Simulation summary

[LDA] rhombohedral TiSn₂Se₆ [R-3]: formation energy per atom = -0.54 eV atom⁻¹
[PBE+D3(BJ)] Mo4S3Se5 [P3m1], +1.6% biaxial strain in the (0001) plane: energy difference ΔE with respect to the unstrained lattice = 6.978 meV atom⁻¹, mean in-plane stress (negative in compression) = 3.720 GPa